Within DD-RSH-CAM, boron at the nitrogen position (B<sub>N</sub>) in α-silicon nitride (on the 2a site with 3 Si neighbours at a mean 1.73 Å) is found to have a nearest-neighbour B–Si distance, charge state -1 of 1.85 Å, a boron displacement from the lattice site in the -1 charge state of 0.04 Å, a nearest-neighbour B–Si distance, charge state -2 of 1.79 Å and a boron displacement from the lattice site in the -2 charge state of 0.04 Å.